Simulation summary

Q: What does r²SCAN+D3(BJ) give for ZnBi<sub>2</sub>F<sub>12</sub> (zinc bismuth fluoride) [P-1]?
A: The conduction-band effective mass is 0.81 m0.

Q: What does DFT-r2SCAN give for Pb<sub>5</sub>S<sub>3</sub>Te<sub>2</sub> [R-3m] (remark: doubtful)?
A: The conduction-band effective mass is 0.18 m0.

Q: What does DFT-r2SCAN give for Al<sub>6</sub>AsN<sub>5</sub> [P31m]?
A: The conduction-band effective mass is 0.29 m0.

Task: estimate the AM05 result for LiRhSe<sub>2</sub> (lithium rhodium selenide) [P-3m1] (remark: doubtful).
Answer: conduction-band effective mass 0.26 m0

Q: What does HISS give for CdZn<sub>2</sub>Te<sub>3</sub> (cadmium zinc telluride) [Imm2]?
A: The conduction-band effective mass is 0.12 m0.

Task: estimate the DFT-PBEsol result for Sr<sub>3</sub>SSe<sub>2</sub> [P-3m1].
Answer: conduction-band effective mass 0.38 m0

Q: What does DFT-PBEsol give for BaN<sub>3</sub>Br [P2<sub>1</sub>/m]?
A: The conduction-band effective mass is 0.97 m0.

Task: estimate the rVV10 result for a two-dimensional (2D) nanosheet of MoReS<sub>4</sub> (molybdenum rhenium sulfide) [Pm] (1 monolayer).
Answer: conduction-band effective mass 1.33 m0

Task: estimate the rev-vdW-DF2 result for a sheet of NbSe2Cl2 [P-1] (1 layer).
Answer: conduction-band effective mass 1.38 m0

Q: What does DFT-PBEsol give for Mg<sub>3</sub>ZnS<sub>3</sub>Te [Pmm2]?
A: The conduction-band effective mass is 0.22 m0.

Task: estimate the DFT-r2SCAN result for Hf2Pt2AlSb [I-42d].
Answer: conduction-band effective mass 0.74 m0

Q: What does DFT-r2SCAN give for YScAlInN<sub>4</sub> [P2/m] (remark: doubtful)?
A: The conduction-band effective mass is 0.51 m0.